half-Heusler GeIrTa was studied in r2SCAN, where its total magnetic moment per atom equals 0.00 μB/atom.

Within PBE, rhombohedral BF₄K (R3m) is found to have a total magnetic moment per atom of 0.00 μB/atom.

Within HSEsol, NaZnSb (P-6m2) is found to have a total magnetic moment per atom of 0.00 μB/atom.

Within r2SCAN, rhombohedral Cd₂Co₁₅Lu₂ (R3̄m) is found to have a total magnetic moment per atom of 1.28 μB/atom.

monoclinic H₂MgO₄V (P2₁/c) was studied in r2SCAN+D3, where its total magnetic moment per atom equals 0.12 μB/atom.

Within r2SCAN, Li3N (R3m) is found to have a total magnetic moment per atom of 0.00 μB/atom.

monoclinic CoCrK₂S₄ (C2) was studied in r2SCAN (remark: the magnetic order is undecided), where its total magnetic moment per atom equals 0.00 μB/atom.

rhombohedral CoLaO₂ (R3̄m) was studied in r2SCANh, where its total magnetic moment per atom equals 0.00 μB/atom.

cubic Cu₃NaSe₄Ti (P4̄3m) was studied in r2SCAN, where its total magnetic moment per atom equals 0.00 μB/atom.

Within r2SCAN, orthorhombic NO₂SrTa (Ima2) is found to have a total magnetic moment per atom of 0.00 μB/atom.

Within r2SCAN+U+rVV10, tetragonal BaCrF₅Fr (I4/mmm) is found to have a total magnetic moment per atom of 0.00 μB/atom.

cubic Cr₆IrSi (Pm3̄) was studied in PBE, where its total magnetic moment per atom equals 0.00 μB/atom.

rhombohedral AgF₄ (R3̄) was studied in PBE, where its total magnetic moment per atom equals 0.00 μB/atom.

Within r2SCAN+rVV10, monoclinic Bi₂CsCuS₄ (C2/m) is found to have a total magnetic moment per atom of 0.00 μB/atom.

Within PBE, tetragonal Nb₄NiP (P4/mcc) is found to have a total magnetic moment per atom of 0.00 μB/atom.

Within r2SCAN+U, monoclinic Cr₅O₈ (C2) (remark: the magnetic order is undecided) is found to have a total magnetic moment per atom of 0.00 μB/atom.